Simulation summary

## Nb2SSeTe2 (P3m1), P3m1 order with 27% unlike pairs
LDA results
remark: doubtful: it includes the strain energy of another functional's geometry
energy relative to the P3m1 order with 8% unlike pairs: 1.217 meV/atom